Simulation summary

Crystal  Symmetry  Theory  Result
TbPt2Be2  I4/mmm  DFT-r2SCAN  density 12.10 g/cm3; energy above the convex hull of competing phases 76 meV atom⁻¹; D(EF) 0.40 per eV per atom
Hf2ZrN4  Pnma  DFT-r2SCAN  density 10.29 g/cm3; energy above the convex hull of competing phases 56 meV atom⁻¹; crystal binding energy relative to isolated atoms 7.17 eV atom⁻¹
Nb3Rh7  Cmmm  r2SCAN+rVV10  density 11.35 g/cm3; energy above the convex hull of competing phases -8 meV atom⁻¹; crystal binding energy relative to isolated atoms 6.67 eV atom⁻¹; D(EF) 0.53 per eV per atom
Lu17Al6WO36  P1  DFT-r2SCAN  density 8.78 g/cm3; energy above the convex hull of competing phases 81 meV atom⁻¹; crystal binding energy relative to isolated atoms 7.01 eV atom⁻¹
LaCuSb2  P4/nmm  DFT-r2SCAN  density 7.37 g/cm3; energy above the convex hull of competing phases -12 meV atom⁻¹; crystal binding energy relative to isolated atoms 4.06 eV atom⁻¹; D(EF) 0.37 per eV per atom
Ti2TaSi2  P4/mbm  DFT-r2SCAN  density 7.27 g/cm3; energy above the convex hull of competing phases -6 meV atom⁻¹; crystal binding energy relative to isolated atoms 6.12 eV atom⁻¹; D(EF) 0.41 per eV per atom
YFeCo3B  P6/mmm  DFT-r2SCAN  density 7.33 g/cm3; energy above the convex hull of competing phases 74 meV atom⁻¹; crystal binding energy relative to isolated atoms 5.10 eV atom⁻¹; D(EF) 0.68 per eV per atom
HoBiS3  Pnma  r2SCAN+rVV10  density 6.82 g/cm3; energy above the convex hull of competing phases 48 meV atom⁻¹
HfCu6Si2  P4/mmm  DFT-r2SCAN  density 8.80 g/cm3; energy above the convex hull of competing phases 48 meV atom⁻¹; crystal binding energy relative to isolated atoms 4.55 eV atom⁻¹; D(EF) 0.33 per eV per atom
Cu3Cl4  I-42m  DFT-r2SCAN  density 3.74 g/cm3; energy above the convex hull of competing phases -39 meV atom⁻¹; crystal binding energy relative to isolated atoms 3.10 eV atom⁻¹; D(EF) 0.82 per eV per atom
FeCo5  Cmmm  revTPSS  density 9.16 g/cm3; D(EF) 0.88 per eV per atom
RhIr4  I4/m  DFT-r2SCAN  density 20.54 g/cm3; energy above the convex hull of competing phases 2 meV atom⁻¹; crystal binding energy relative to isolated atoms 6.80 eV atom⁻¹; D(EF) 0.99 per eV per atom
HoPdAs  Pnma  DFT-r2SCAN  density 10.15 g/cm3; energy above the convex hull of competing phases 0 meV atom⁻¹; D(EF) 0.01 per eV per atom
Tm2NpO6  P42/mnm  DFT-r2SCAN  density 8.81 g/cm3; energy above the convex hull of competing phases -9 meV atom⁻¹
Hg2In2Te  R-3m  r2SCAN+rVV10  density 8.98 g/cm3; energy above the convex hull of competing phases 19 meV atom⁻¹; crystal binding energy relative to isolated atoms 2.02 eV atom⁻¹; D(EF) 0.29 per eV per atom
Rb2InGe4As7  Cm  r2SCAN+rVV10  density 4.75 g/cm3; crystal binding energy relative to isolated atoms 3.30 eV atom⁻¹
ScNi3Ga2  P63/mmc  DFT-r2SCAN  density 7.45 g/cm3; energy above the convex hull of competing phases -16 meV atom⁻¹; crystal binding energy relative to isolated atoms 4.50 eV atom⁻¹; D(EF) 0.45 per eV per atom
K2PtSe2  Immm  r2SCAN+rVV10  density 5.43 g/cm3; energy above the convex hull of competing phases -98 meV atom⁻¹; crystal binding energy relative to isolated atoms 3.74 eV atom⁻¹
Zr5Ge2C3  R-3m  DFT-r2SCAN  density 6.66 g/cm3; crystal binding energy relative to isolated atoms 6.85 eV atom⁻¹; D(EF) 0.32 per eV per atom
Sc3Co2Si3  Cmcm  DFT-r2SCAN  density 4.49 g/cm3; energy above the convex hull of competing phases 5 meV atom⁻¹; crystal binding energy relative to isolated atoms 5.25 eV atom⁻¹; D(EF) 0.40 per eV per atom
TaNb4C4  I4/m  DFT-r2SCAN  density 9.02 g/cm3; energy above the convex hull of competing phases 40 meV atom⁻¹; crystal binding energy relative to isolated atoms 7.77 eV atom⁻¹; D(EF) 0.34 per eV per atom
In2SnTe  I-42d  r2SCAN+rVV10  density 5.49 g/cm3; energy above the convex hull of competing phases 19 meV atom⁻¹; crystal binding energy relative to isolated atoms 2.99 eV atom⁻¹
V20FeSi4C7  Cmm2  DFT-r2SCAN  density 6.05 g/cm3; energy above the convex hull of competing phases 77 meV atom⁻¹; crystal binding energy relative to isolated atoms 5.83 eV atom⁻¹; D(EF) 0.41 per eV per atom
Ta5Mn3  P4/mmm  DFT-r2SCAN  density 14.67 g/cm3; energy above the convex hull of competing phases 13 meV atom⁻¹; crystal binding energy relative to isolated atoms 6.23 eV atom⁻¹; D(EF) 0.30 per eV per atom